compound  symmetry  method  result
ZnScF$_{5}$  No. 15  r²SCAN  effective electron mass at 6° to the a* axis 0.74 m_e; electron effective mass along the b axis 0.83 m_e; electron effective mass m$_{e}$* at 6° from c 0.84 m_e
Ca$_{4}$NdO(BO$_{3}$)$_{3}$  No. 8  r²SCAN  electron effective mass along the c axis 0.53 m_e; electron effective mass along the b axis 1.2 m_e; electron effective mass perpendicular to the bc plane 4.1 m_e
MnGa$_{2}$Se$_{2}$S$_{2}$  No. 5  r²SCAN  electron effective mass m$_{e}$* at 13° from c 0.96 m_e; effective electron mass at 13° to the a* axis 1.9 m_e; electron effective mass along the b axis 2.2 m_e
LiCdMoF$_{6}$  No. 163  r²SCAN+U  in-plane electron effective mass m*$_{ab}$ 0.61 m_e; electron effective mass along the c axis 0.60 m_e
Fr$_{2}$AgAuCl$_{6}$  No. 139  r²SCAN+rVV10  in-plane electron effective mass m*$_{ab}$ 0.30 m_e
Li$_{2}$V$_{2}$O$_{3}$(PO$_{4}$)$_{2}$  No. 18  r²SCAN  effective mass of electrons along the crystallographic a axis 1.0 m_e; electron effective mass along the b axis 6.8 m_e
MgZrMo$_{3}$O$_{12}$  No. 33  r²SCAN  electron effective mass along the c axis 1.3 m_e; effective mass of electrons along the crystallographic a axis 2.8 m_e; electron effective mass along the b axis 2.9 m_e
C$_{16}$H$_{22}$N$_{10}$O$_{10}$  No. 2  r²SCAN+rVV10  electron effective mass at 6° from the a axis 19 m_e; electron effective mass at 8° from the normal to the ab plane 28 m_e
Pb$_{5}$Ti$_{5}$O$_{14}$  No. 1  r²SCAN+U  conduction-band effective mass at 12° from [1$\bar{1}$0] 1.2 m_e; electron effective mass m$_{e}$* at 13° from c 1.9 m_e
Mg3HgS4  Pmn21  r²SCAN  effective mass of electrons along the crystallographic a axis 0.27 m_e; electron effective mass along the c axis 0.31 m_e; electron effective mass along the b axis 0.37 m_e
CsK$_{2}$IrO$_{2}$  No. 58  r²SCAN+rVV10  electron effective mass along the b axis 14 m_e; effective mass of electrons along the crystallographic a axis 18 m_e; electron effective mass along the c axis 23 m_e
KCeVWO6  Cm  r²SCAN+U  electron effective mass along the b axis 0.96 m_e; electron effective mass along the c axis 1.3 m_e
LiLaBe$_{2}$H$_{8}$  No. 147  r²SCAN  in-plane electron effective mass m*$_{ab}$ 1.3 m_e; electron effective mass along the c axis 3.3 m_e
C3H4N6O2  P21/c  r²SCAN+rVV10  electron effective mass at 16° from the normal to the ab plane 47 m_e
Sr3AsP  C2/c  r²SCAN+rVV10  electron effective mass along the b axis 0.27 m_e; effective electron mass at 7° to the a* axis 0.28 m_e; electron effective mass m$_{e}$* at 7° from c 0.29 m_e
ZnSbF5  P21/c  r²SCAN  electron effective mass along the b axis 0.79 m_e; electron effective mass along the c axis 0.80 m_e; electron effective mass perpendicular to the bc plane 0.95 m_e